Computed values

## aqueous species Cu(C4H2O4)(H2O)2⁻, T-shaped, singlet, ligand bound by 1 carboxyl O; ligand, in any protonation state: maleate
B3LYP-D4/C-PCM with no outer waters results
O-H bond length of the most positive H: 0.971 Å
zero-point energy: 280.0 kJ/mol
coordination number of Cu: 3

## amorphous indium gallium zinc oxide with an atomic ratio of In:Ga:Zn = 1:1:2, Zn atom (bonded to 3 O and 1 H; to 4 O without the defect; 1.81 Å from the defect) at interstitial H (charge -1; as H on metal; nearest metals Zn at 1.7 Å, Zn at 1.8 Å, Zn at 2.8 Å, Zn at 3.0 Å and In at 3.0 Å)
r²SCAN results
remark: such values missed their lab check; a learned potential made the glass; usually not the lowest form at this charge
quadrupole coupling C_Q of ⁶⁷Zn: 17.8 MHz
field-gradient asymmetry η: 0.51

## hydroxylated α-cristobalite SiO2(101) (single silanols, 4.9 OH/nm²), reaction O-InMe2* + N2O → O-InMe(OMe)* + N2 (oxidant's insertion; following O-H* + InMe3 → O-InMe2* + CH4; the grafted In is bonded to one O and one OH of the surface), simulation box cross-sectional area: 1.63 nm2
r2SCAN+rVV10 results
highest occupied level of the slab (after the step, with any gaseous product gone, relative to vacuum): -6.48 eV
lowest unoccupied level of the slab (after the step, with any gaseous product gone, relative to vacuum): -1.55 eV
change in the cell's outward dipole (after the step, with any gaseous product gone, from the surface before the step): 0.11 e Å

## HF2⁻-induced rupture of the Ge–Ge bond in the model germanium cluster GeH(GeH3)(OH)-GeH3 in water with NH4⁺ present, 3 additional explicit water molecules, 1 M preassociated etchant, direct pathway without adduct formation
B3LYP-D4/C-PCM results
remark: this method missed its lab check; a lower path may exist; ωB97M-V's barriers for Ge and SiGe are far above those from measured etch rates
Gibbs energy rise at 25 °C (between the two points that set ωB97M-V's barrier): 154.9 kJ/mol

## gas-phase ion-pair formation e⁻ + GeMe3Et → GeMe3⁺ + C2H5⁻ + e⁻
CCSD(T)//ωB97X-D3(BJ) results
remark: not checked against measurements
thermochemical threshold energy at 0 K: 9.90 eV

## alpha-SnO (P4/nmm), interstitial Ti
DD-RSH-CAM results
remark: an unsure finite-size correction; a lower state may be missing; unreliable, as a larger cell changes the relaxation energy greatly; this method missed its lab check on levels
relaxation energy (hole capture at charge +1): 0.40 eV

## amorphous InGaO_x (In/Ga = 1/2), O atom (bonded to 2 In and 1 Ga; 2.78 Å from the defect) at an O vacancy (charge +2; the missing O was bonded to 3 In and 1 Ga; nearest metals Ga at 2.3 Å, In at 2.3 Å, In at 2.4 Å, In at 2.7 Å and Ga at 2.9 Å)
HSE06 on r2SCAN geometries results
remark: such values missed their lab check; a learned potential made the glass
quadrupole coupling C_Q of ¹⁷O: 6.56 MHz

## α-AlF3(01-12) at the pentacoordinated surface site, reaction Al(dmae)* + F* + Hdmae(g) → Al(dmae)2* + HF(g) (dmae = 2-dimethylaminoethoxide) at a top Al atom (originally bonded to 5 F), periodic surface cell, 1.92 nm² in area
RPBE//r2SCAN+rVV10 results
remark: not checked against measurements; a state may be metastable
reaction energy of the ligand's uptake: 1.18 eV

## m-HfO2, Ba–F defect pair (Ba_Hf–F_i), ground-state configuration in each charge state
HSE results
remark: not checked against measurements
transition level above valence band (-1/-3): 2.22 eV
pressure coefficient of the transition level's height above the valence band (-1/-3): 17 meV/GPa
pressure coefficient of the transition level's depth below the conduction band (-1/-3): -16 meV/GPa

## α-Al2O3 (R-3c), C on O's site next to interstitial Cu, charge 0, spin 1/2, about C1 symmetry, nucleus: Cu with 1 C at 1.91 Å, 5 O at 2.04 to 2.10 Å and 2 Al at 2.21 to 2.23 Å, part of the defect and with the most spin
HSE results
remark: transition-metal guests' couplings missed their lab check; much of the isotropic part may be the PAW potential's error; the orbital term is left out, and may be large
isotropic ⁶³Cu hyperfine coupling a: 482 MHz

## interstitial O near the interface of SiO2 on Si(111), 2.9 Å into the amorphous SiO2 from interface 1, bonded to 1 O + 1 Si at charge 0, bonded to 2 Si at charge -2
HISS results
remark: one site in one model; one charge is only metastable; includes a wider rearrangement of the stack; the same calculation in HSE06 missed its lab check
transition level above valence band of Si (-1/-2): -0.01 eV

## AlN, Hf–vacancy defect pair (HfAl–VN), total spin moment of 1 μB in the +1 charge state and 2 μB in the 0 charge state
HSE results
remark: such values missed their lab check
emission width at 0 K (electron capture at charge +1): 0.50 eV
emission width at 0 K (hole capture at charge 0): 0.50 eV